Calculated properties

Crystal  Space group  Method  Remark  Result
Ca4MgAg  P4/mmm  PET-OMAD-S (machine-learned potential)  -  modulus of rigidity (Hill average) 13.03 GPa; modulus of elasticity (Hill average) 33.17 GPa; C11 42.69 GPa; C12 12.00 GPa; C13 19.44 GPa; C33 32.22 GPa
Sc2Te3 (scandium sesquitelluride)  P2_1/m  SevenNet-l3i5 (machine-learned potential)  -  modulus of rigidity (Hill average) 14.10 GPa; modulus of elasticity (Hill average) 36.55 GPa; Poisson's ratio νH in the Hill approximation 0.296; longitudinal wave velocity of the polycrystalline aggregate 3.076 km/s; vt (polycrystal) 1.656 km/s; Debye temperature derived from elastic moduli 176.1 K
MgZn2NiO4  Cmmm  rigid-ion Morse (force field)  -  modulus of rigidity (Hill average) 110.6 GPa; modulus of elasticity (Hill average) 276.7 GPa; highest Γ-point phonon frequency of the simulation cell 725.2 1/cm; Mg3NiO4–Zn3NiO4 mixing energy (Cmmm endmembers as reference) 1.431 meV atom⁻¹; Poisson's ratio νH in the Hill approximation 0.251; longitudinal wave velocity of the polycrystalline aggregate 7.285 km/s
Mg3Au2Zn4  C2/m  PET-MAD-S 1.6 (machine-learned potential)  -  modulus of rigidity (Hill average) 25.88 GPa; modulus of elasticity (Hill average) 69.42 GPa; Poisson's ratio νH in the Hill approximation 0.341; longitudinal wave velocity of the polycrystalline aggregate 3.748 km/s; vt (polycrystal) 1.841 km/s; Debye temperature derived from elastic moduli 236.7 K
ZnGaNS  Pmc2_1  SevenNet-l3i5 (machine-learned potential)  -  modulus of rigidity (Hill average) 45.23 GPa; modulus of elasticity (Hill average) 118.2 GPa; Poisson's ratio νH in the Hill approximation 0.306; longitudinal wave velocity of the polycrystalline aggregate 5.777 km/s; vt (polycrystal) 3.054 km/s; Debye temperature derived from elastic moduli 407.6 K
Ag2SiTe3  Cmc2_1  PET-OMat-S (machine-learned potential)  -  modulus of rigidity (Hill average) 12.76 GPa; modulus of elasticity (Hill average) 34.41 GPa; Poisson's ratio νH in the Hill approximation 0.348; longitudinal wave velocity of the polycrystalline aggregate 3.146 km/s; vt (polycrystal) 1.518 km/s; Debye temperature derived from elastic moduli 161.2 K
Cs2NiBr5  I4mm  PET-OMat-S (machine-learned potential)  -  modulus of rigidity (Hill average) 4.05 GPa; modulus of elasticity (Hill average) 10.47 GPa; C11 12.74 GPa; C12 5.24 GPa; C13 6.78 GPa; C33 12.35 GPa
ordered In0.1Ga0.1Al0.8N  P4/m  PET-OMat-S (machine-learned potential)  -  modulus of rigidity (Hill average) 169.6 GPa; modulus of elasticity (Hill average) 405.8 GPa; highest Γ-point phonon frequency of the simulation cell 786.0 1/cm; GaAl4N5–InAl4N5 mixing energy (I4/m endmembers as reference) 9.866 meV atom⁻¹; Poisson's ratio νH in the Hill approximation 0.196; longitudinal wave velocity of the polycrystalline aggregate 9.512 km/s
Mg2VO4  Fd-3m  SevenNet-l3i5 (machine-learned potential)  -  modulus of rigidity (Hill average) 54.21 GPa; modulus of elasticity (Hill average) 145.4 GPa; C11 196.4 GPa; C12 129.8 GPa; C44 75.17 GPa; Poisson's ratio νH in the Hill approximation 0.341
PtPdNi2  R-3m  MACE-MPA-0 (machine-learned potential)  -  modulus of rigidity (Hill average) 64.74 GPa; modulus of elasticity (Hill average) 175.4 GPa; C11 331.3 GPa; C12 157.1 GPa; C13 135.0 GPa; C33 300.3 GPa
Ba4Cu4Co2O4SeS3  Amm2  PET-OMat-S (machine-learned potential)  doubtful: it relaxed to a cell whose proportions differ from the given one's by over 8%  modulus of rigidity (Hill average) 37.64 GPa; modulus of elasticity (Hill average) 96.59 GPa; highest Γ-point phonon frequency of the simulation cell 551.4 1/cm; Ba2Cu2CoO2S2–Ba2Cu2CoO2Se2 mixing energy (I4/mmm endmembers as reference) -0.322 meV atom⁻¹; Poisson's ratio νH in the Hill approximation 0.283; longitudinal wave velocity of the polycrystalline aggregate 4.579 km/s
Rb2MgSnTe4  I-42m  SevenNet-l3i5 (machine-learned potential)  -  modulus of rigidity (Hill average) 5.24 GPa; modulus of elasticity (Hill average) 14.16 GPa; C11 24.05 GPa; C12 10.85 GPa; C13 9.17 GPa; C33 36.93 GPa
ordered Cd0.8Hg0.2Te  Cm  PET-OMat-S (machine-learned potential)  -  modulus of rigidity (Hill average) 12.59 GPa; modulus of elasticity (Hill average) 33.59 GPa; Poisson's ratio νH in the Hill approximation 0.334; longitudinal wave velocity of the polycrystalline aggregate 2.937 km/s; vt (polycrystal) 1.465 km/s; Debye temperature derived from elastic moduli 147.6 K
NbRuGe  P-6m2  PET-MAD-S 1.6 (machine-learned potential)  -  modulus of rigidity (Hill average) 62.22 GPa; modulus of elasticity (Hill average) 168.3 GPa; C11 315.4 GPa; C12 202.2 GPa; C13 91.89 GPa; C33 319.1 GPa
SrZnGa  Imm2  PET-MAD-S 1.6 (machine-learned potential)  -  modulus of rigidity (Hill average) 20.03 GPa; modulus of elasticity (Hill average) 50.95 GPa; Poisson's ratio νH in the Hill approximation 0.272; longitudinal wave velocity of the polycrystalline aggregate 3.501 km/s; vt (polycrystal) 1.960 km/s; Debye temperature derived from elastic moduli 226.3 K
Ti4TaV3N4  I4mm  SevenNet-0 (machine-learned potential)  -  modulus of rigidity (Hill average) 83.91 GPa; modulus of elasticity (Hill average) 219.3 GPa; highest Γ-point phonon frequency of the simulation cell 606.0 1/cm; Poisson's ratio νH in the Hill approximation 0.307; longitudinal wave velocity of the polycrystalline aggregate 6.586 km/s; vt (polycrystal) 3.479 km/s